1. CuHfScSe4 in Imma, Ag substituting for Cu (Ag_{Cu}), 1 in 4: HSE06 hybrid DFT (remark: doubtful: it includes the strain energy of another functional's geometry) ΔE_sub 0.24 eV
2. AgF6Ru in P-31c, Co substituting for Ru (Co_{Ru}), 1 in 6: r²SCAN+rVV10 ΔE_sub 1.17 eV
3. Pt3Al in Pm-3m, Li substituting for Pt, 1 in 24: GGA-PBEsol ΔE_sub -0.31 eV
4. Ti2In in I4/mmm, Zr substituting for Ti, 1 in 18: PET-OMat-S (machine-learned potential) ΔE_sub 0.15 eV
5. tetragonal PTO, Cd substituting for Ti (Cd_{Ti}), 1 in 8: GGA-PBEsol ΔE_sub 8.83 eV
6. FeMg2O6Ta in R3, Mn substituting for Fe (Mn_{Fe}), 1 in 4: GGA-PBEsol (remark: not the ground state) ΔE_sub -0.85 eV
7. Cu2HgSe2SiTe2 in C2, Br substituting for Te (Br_{Te}), 1 in 8: HSE06 hybrid DFT (remark: doubtful) ΔE_sub 0.52 eV
8. K3H2F in Immm, Se substituting for F, 1 in 5: GGA-PBEsol ΔE_sub 5.17 eV